DFT results

Er3Si5/Si(100) interface, with Te segregated at the interface; r2SCAN with HSE06 band edges (remark: this method failed its lab check; 4f levels left out); n-type Schottky barrier: 0.43 eV; p-type Schottky barrier: 0.69 eV
Cd(0001) coating on Si2N2O(010); r2SCAN+rVV10 with HSE06 band edges; n-type Schottky barrier: 3.47 eV
orthorhombic RuAs2(010) with an α2-Ti3Al(20-21) overlayer; r2SCAN+rVV10 with HSE06 band edges (remark: this method failed a lab check: a barrier's change between two metals on one substrate); n-type Schottky barrier: -0.02 eV; p-type Schottky barrier: 1.02 eV
monolayer PdSe2 on PdTe2; r2SCAN+rVV10 with HSE06 band edges (remark: this method failed a lab check: a barrier's change between two contacts, against spectra); n-type Schottky barrier: 1.001 eV; p-type Schottky barrier: 1.244 eV
Ag(111) coating on Mg-ended KMgF3(001); r2SCAN+rVV10 with HSE06 band edges; n-type Schottky barrier: 4.78 eV
PdGa5/AlGaSb2(110) interface; r2SCAN with HSE06 band edges (remark: this method failed its lab check); n-type Schottky barrier: 0.46 eV; p-type Schottky barrier: 0.39 eV
ScRu on Si(111); r2SCAN with HSE06 band edges (remark: this method failed its lab check); n-type Schottky barrier: 0.33 eV; p-type Schottky barrier: 0.79 eV
Fm-3m Cu(111) on C2/m Lu2Si2O7(110); r2SCAN+rVV10 with HSE06 band edges (remark: this method failed a lab check: a barrier's change between two metals on one substrate); n-type Schottky barrier: 2.35 eV; p-type Schottky barrier: 4.37 eV